Formula  Symmetry  System  Method  Remark  Result
V5Ru2Fe  I4/mmm  (100) surface, 4.1 Å film  HISS  -  calculated band gap 0.0 eV
GaTa₂C MAX phase  P6₃/mmc, #194  sodium-for-tantalum substitution (Na_Ta), site fraction 1/16  hybrid DFT (HSE06)  -  density of states within about 0.4 eV of the Fermi level 0.261 states/eV per atom
cubic GaNi₂Ta(110) surface  Fm3̄m, #225  d_slab = 8.4 Å  DFT-PBEsol  -  surface energy 2.2 J/m²
orthorhombic Ga₂NiCa(110) surface  Cmcm, #63  d_slab = 3.7 Å  vdW-DF  -  work function 2.9 eV
hexagonal tantalum diselenide  P6̄m2, #187  bromine-for-selenium substitution (Br_Se) (site 1 of 4), site fraction 1/24  optB88-vdW  doubtful: it includes the strain energy of another functional's geometry  substitution energy -0.5 eV
rhombohedral BeK₄P₂(112̄0) surface  R3̄m, #166  d_slab = 13.8 Å  HSEsol  -  electron affinity 1.9 eV
orthorhombic Ag₂Mg₄CaSr  Pmm2, #25  -  DFT (r2SCAN)  doubtful: the cell and its end members may not have kept one structure  energy of mixing from SrCaAg6 and SrCaMg6 in the Pmm2 structure -71.27 meV/atom
tetragonal PbTiO3  P4mm  Sr substituting for Ti, 1 in 8  hybrid DFT (HSE06)  doubtful: it includes the strain energy of another functional's geometry  substitution energy 6.6 eV
MgHgSi2As4  I-4  Sn substituting for As, 1 in 20  DFT-PBEsol  -  calculated widest gap near the Fermi level 0.290 eV; calculated gap between filled and empty levels 0.000 eV
RhTaO4  P2/c  neutral Cu interstitial, 48-atom cell, from the pure elements  WC  doubtful: it includes the strain energy of another functional's geometry  defect formation energy 3.2 eV
cubic WCaRa₂O₆(110) surface  Fm3̄m, #225  d_slab = 6.0 Å  DFT (r2SCAN)  -  mean distance to the nearest neighbour 2.129 Å; distance between the film's outermost nuclei 5.209 Å; shortest distance between two atoms 1.809 Å
Sr2MgAu3Ga4  P-4m2  neutral Au vacancy (5-fold site), 30-atom cell  r2SCAN-L  -  density of states within about 0.4 eV of the Fermi level 0.478 states/eV per atom